crystal; system; functional; length of the new Si-Si bond in the product [Å]; length of the new Cl-Si bond in the product [Å]
otherwise H-terminated Si(001)-(2×1); reaction Si2Cl6(g) → Si2Cl5* + Cl* (dissociative adsorption) at the two atoms of one dimer (bare Si and bare Si), 2.36 nm² surface cell; r2SCAN+rVV10; 2.35; 2.08